Simulation summary

Formula; Case; Theory; Result
gaseous Rh(iPr-amd)(CO)2; iPr-amd: N,N'-diisopropylacetamidinato; PBE0-D3(BJ); "shortest Rh-N distance, centre to ligand 2.068 Å; upper end of the range of central Rh to ligand N distances 2.072 Å; Rh-L bond length (L bound through C) 1.844 Å; intrinsic atomic orbital charge on the central Rh 0.45 e; QTAIM atomic charge q(Rh) at the central atom 0.65 e"
gaseous Rh(Me-amd)(CO); name: carbonyl(N,N'-dimethylacetamidinato)rhodium; ωB97X-D3(BJ); "smallest rhodium–nitrogen internuclear separation (central atom to ligand) 1.986 Å; largest Rh–N separation between centre and ligand 2.099 Å; Rh–C interatomic distance (central atom to ligand) 1.842 Å; smallest carbon–rhodium–nitrogen angle 99 °; widest angle at rhodium between Rh–C and Rh–N bonds 164 °; angle between two Rh–N bonds 65 °"
gaseous Rh(Me-amd)(CO)2⁻; doublet, anion of: dicarbonyl(N,N'-dimethylacetamidinato)rhodium; ωB97X-D3(BJ); "smallest rhodium–nitrogen internuclear separation (central atom to ligand) 2.257 Å; largest Rh–N separation between centre and ligand 2.267 Å; Rh–C interatomic distance (central atom to ligand) 1.843 Å; angle between two Rh–C bonds 94 °; smallest carbon–rhodium–nitrogen angle 106 °; widest angle at rhodium between Rh–C and Rh–N bonds 155 °"
gaseous Rh(iPr-amd)(cod); cod: 1,5-cyclooctadiene, iPr-amd: N,N'-diisopropylacetamidinato; PBE0-D3(BJ); "shortest Rh-N distance, centre to ligand 2.082 Å; upper end of the range of central Rh to ligand N distances 2.094 Å; shortest Rh-C distance, centre to ligand 2.096 Å; upper end of the range of central Rh to ligand C distances 2.124 Å; intrinsic atomic orbital charge on the central Rh 0.59 e; QTAIM atomic charge q(Rh) at the central atom 0.62 e"
gaseous Rh(acnac)3; acnac: 4-methylamino-3-penten-2-onato; PBE0-D3(BJ); "shortest Rh-N distance, centre to ligand 2.023 Å; upper end of the range of central Rh to ligand N distances 2.041 Å; shortest Rh-O distance, centre to ligand 1.998 Å; upper end of the range of central Rh to ligand O distances 2.011 Å; intrinsic atomic orbital charge on the central Rh 1.11 e; QTAIM atomic charge q(Rh) at the central atom 1.38 e"